1. an O vacancy near the interface of SiO2 on Si0.75Ge0.25(001) strained to Si, 0.2 Å into the Si0.75Ge0.25 from interface 2, at a site bonded to 2 Si: DFT (r2SCAN) (remark: one site in one model; shallow levels aren't counted) stable charge state q for EF anywhere in the Si0.75Ge0.25 band gap 0.00 e
2. Si vacancy with added H near the interface of HfO2/SiO2 on Si0.75Ge0.25(001) strained to Si, 3.1 Å inside Si0.75Ge0.25 from interface 1, the top Si0.75Ge0.25 (001) surface capped by SiO2: hybrid DFT (HSE06) (remark: one site in one model; shallow levels aren't counted; a charge that is stable in HSE06 wasn't tried in r2SCAN) stable charge state q for EF anywhere in the Si0.75Ge0.25 band gap -4 e